Computed values

According to hybrid DFT (HSE06), the (100) surface of SrInN (P4/nmm) (7.7 Å film) (remark: doubtful: the gap is so narrow that the bands may be crossed or inverted) has a theoretical smallest direct gap of 0.854 eV.
According to r2SCAN+D3(BJ), an Ag-on-Zn substitution (Ag_Zn) (6-fold site) in Hf3Zn3N (Fd-3m) (substituted fraction x = 1/12) (remark: doubtful: it includes the strain energy of another functional's geometry) has a substitution energy of 0.46 eV.